| compound | space group | theory | shear modulus [GPa] | Young's modulus (Y) [GPa] | Poisson's ratio σ | density [g/cm³] | bulk modulus of elasticity [GPa] | AU |
|---|---|---|---|---|---|---|---|---|
| MgSnF₄ | No. 15 | r²SCAN | 29.7 | 78.5 | 0.32 | 4.37 | 70.6 | 0.51 |
| ScPd₄Au₄ | No. 139 | r²SCAN | 51.3 | 139 | 0.36 | 14.2 | 161 | 0.62 |